Simulation summary

A-lanthanum(III) oxide, Zr–vacancy defect pair (ZrLa–VO), charge +2, spin 1/2, on the O site with 4 La at a mean 2.39 Å, about C3v symmetry, nucleus: La with 7 O at 2.35 to 2.93 Å, 3.82 Å from the atom with the most spin, mean of 6 alike | r2SCAN on HSE06 geometries (remark: hardly checked against measurements for such a metal; the orbital term is left out, and may be large; the isotropic part lacks core polarization) | isotropic part of the ¹³⁹La hyperfine tensor 11.0 MHz | lanthanum-139 axial hyperfine parameter b (with A∥ = a + 2b) 0.27 MHz
hafnium zirconate (HfZrO₄) (space group #7), La–N defect pair (LaHf–NO), polar orthorhombic phase, Hf and Zr in alternate (001) planes, charge +1, spin 1/2, on the O site with 2 Hf and 2 Zr at a mean 2.19 Å, about C1 symmetry, nucleus: La with 7 O at 2.27 to 2.77 Å and 1 N at 2.64 Å, part of the defect, 2.64 Å from the atom with the most spin | PBEsol on HSE06 geometries (remark: this charge is never the stable one; the isotropic part lacks core polarization) | isotropic part of the ¹³⁹La hyperfine tensor -6.33 MHz | lanthanum-139 axial hyperfine parameter b (with A∥ = a + 2b) -2.33 MHz
monoclinic HfO2 (space group P21/c), La on Hf's site next to La on Hf's site, charge -1, spin 1/2, about C1 symmetry, nucleus: La with 7 O at 2.20 to 2.54 Å, part of the defect, 2.54 Å from the atom with the most spin | HSE (remark: this charge is never the stable one; the isotropic part lacks core polarization) | isotropic part of the ¹³⁹La hyperfine tensor 23.4 MHz | lanthanum-139 axial hyperfine parameter b (with A∥ = a + 2b) 14.4 MHz
corundum (aluminium oxide), La–La defect pair (LaAl–LaAl), charge -1, spin 1/2, about C1 symmetry, nucleus: La with 9 O at 2.17 to 3.02 Å, part of the defect, 3.29 Å from the atom with the most spin | PBEsol on HSE06 geometries (remark: hardly checked against measurements for such a metal; the orbital term is left out, and may be large; the isotropic part lacks core polarization) | isotropic part of the ¹³⁹La hyperfine tensor 327 MHz | lanthanum-139 axial hyperfine parameter b (with A∥ = a + 2b) 25.8 MHz
tetragonal hafnium(IV) silicate (HfSiO₄) (space group #141), La–La defect pair (LaHf–LaHf), charge 0, spin 1, about C1 symmetry, nucleus: La with 8 O at 2.27 to 2.52 Å, part of the defect, 6.05 Å from the atom with the most spin | HSE (remark: the defect's images may have set the spin's place; the isotropic part lacks core polarization) | isotropic part of the ¹³⁹La hyperfine tensor -24.0 MHz | lanthanum-139 axial hyperfine parameter b (with A∥ = a + 2b) 29.4 MHz
zircon-type ZrSiO₄, F–La defect pair (FO–LaZr), charge +1, spin 1/2, about C1 symmetry, nucleus: La with 7 O at 2.25 to 2.46 Å and 1 F at 2.41 Å, part of the defect, 4.87 Å from the atom with the most spin | r2SCAN on HSE06 geometries (remark: the defect's images may have set the spin's place; the isotropic part lacks core polarization) | isotropic part of the ¹³⁹La hyperfine tensor 14.9 MHz | lanthanum-139 axial hyperfine parameter b (with A∥ = a + 2b) 11.0 MHz